Calculated properties

When tetragonal PSiTi in P4/nmm, tetragonal is calculated with PBEsol+DMFT, the largest local d moment surviving at long times in the paramagnet is 0.002 μ_B, the largest unscreened (instantaneous) d-shell local moment is 1.601 μ_B and the ratio of the quasiparticle effective mass to the band mass is 1.072.